{"formula": "ZrIn3CN3", "sg": "Pm-3m", "xc": "PBEsol", "mixing enthalpy with respect to Pm-3m In4CN3 and Pm-3m Zr4CN3 [meV atom⁻¹]": 54.86}